Calculated properties

ωB97M-V//ωB97X-D3(BJ) run on gaseous CF2BrCFBr (remark: not checked against measurements) finished: adiabatic ionization energy = 8.42 eV
r2SCAN-D4//ωB97X-D3(BJ) run on Se(OH)⁻ + OH channel of dissociative attachment to Se(OH)2 in the gas phase (remark: not checked against measurements) finished: thermochemical threshold energy at 0 K = 1.12 eV
r²SCAN run on amorphous In2O3 with one O atom replaced by N, at the oxygen site with four indium nearest neighbours at 2.10, 2.18, 2.21 and 2.22 Å prior to defect formation (remark: a learned potential made the glass; not checked against measurements, and a related check on crystals missed; the RPA puts such levels lower in energy; one site in one model) finished: transition level below conduction band (+1/-1) = -0.06 eV
PBEsol run on (Sc, Nb) co-doped monoclinic HfO2 (P21/c) with 3.12% Sc and 3.12% Nb on the cation sites, 0 GPa, Hf30ScNbO64 quasirandom supercell, single configuration (remark: not checked against measurements) finished: calculated band gap (counting any defect levels) = 3.01 eV
r²SCAN run on InGaZnO4 [P2/m], Sb on Ga's site, with its cations ordered, net spin 0 μB at charge +2 and 1 μB at charge +1 (remark: one charge is never the lowest (negative U); such values missed their lab check) finished: relaxation energy (charge +2, from the geometry of charge +1) = 1.15 eV, Huang Rhys factor (charge +2, from the geometry of charge +1) = 35, effective phonon energy (charge +2, along the +2/+1 configuration coordinate) = 28 meV, effective phonon energy (charge +1, along the +2/+1 configuration coordinate) = 21 meV
ωB97X-D3(BJ) run on gaseous MoCl(CO)2⁺, triplet, cation of: dicarbonylchloromolybdenum (remark: a ground state's spin is unsure) finished: Hirshfeld charge on the Mo atom = 0.79 e, Hirshfeld charge on the Cl atom = -0.04 e, Hirshfeld charge on each carbonyl ligand = 0.12 e, Hirshfeld spin population on the Mo atom = 1.57, Hirshfeld spin population on the Cl atom = 0.23, Hirshfeld spin population on each carbonyl ligand = 0.10
RPBE on rescaled rev-vdW-DF2 geometries run on P substituting for one Ru atom at a depth of 4.2 Å in Ru(0001) (remark: the same calculation in rev-vdW-DF2 missed its lab check on pure metals) finished: substitution energy (P taken from gaseous PH3 minus 3/2 H2, Ru returned to solid Ru) = 0.73 eV
transition-state theory on RPBE//r2SCAN+rVV10 run on bare Si(001)-(2×1) surface, biaxial strain −1.5%, reaction PH3(g) → PH2* + H* (dissociative adsorption) at the two atoms of one dimer (bare Si and bare Si), surface supercell of 2.29 nm² (remark: r2SCAN+rVV10 missed its lab check on barriers) finished: log10 of the rate of crossing the barrier in s⁻¹ (from the gas at 1 Torr, per free site, 600 °C) = 2.1, log10 of the rate of crossing the barrier in s⁻¹ (from the gas at 1 Torr, per free site, 800 °C) = 2.2, log10 of the rate of crossing the barrier in s⁻¹ (from the gas at 1 Torr, per free site, 1000 °C) = 2.3, log10 of the rate constant of crossing the barrier in s⁻¹ (from the adsorbed state, 400 °C) = 8.0, log10 of the rate constant of crossing the barrier in s⁻¹ (from the adsorbed state, 600 °C) = 9.1, log10 of the rate constant of crossing the barrier in s⁻¹ (from the adsorbed state, 800 °C) = 9.8